DFT results

crystal, space group, expt., theory, remark, phonon-limited resistivity at 300 K [μΩ cm]
L12 TiAl3, -, TiAl3 (phase not stated): resistivity = 16.5 μΩ cm (fused sample), PBEsol, -, 10.9
ScZr2, I4/mmm, -, PBEsol, doubtful, 84.4
PdAuAgIn, P42/mmc, -, PBEsol, -, 7.6
TiV2Ru, #216, -, PBEsol, -, 12.8
CaPtSiN, #129, -, r²SCAN, -, 34.4
ZrTaRu2, #225, -, r²SCAN, doubtful: two programs disagree under PBEsol, 31.9
NbMoB2, #26, -, r²SCAN, -, 25.6
Ti5TaAu2, P-4m2, -, r²SCAN, -, 33.3
ZnMoPt6, #123, -, PBEsol, -, 27.1
ZrIr2Pt, #123, -, r²SCAN, -, 8.6
IrRhSn4, #123, -, PBEsol, -, 16.5
NbRuIr2, P4/mmm, -, r²SCAN, -, 10.2
Ru2Ga3, #139, -, r²SCAN, -, 23.9
CaScPt2Zn, #119, -, r²SCAN, -, 19.5
PdPtGe, #186, -, PBEsol, -, 8.0
Mg3Y, #139, -, r²SCAN, -, 24.3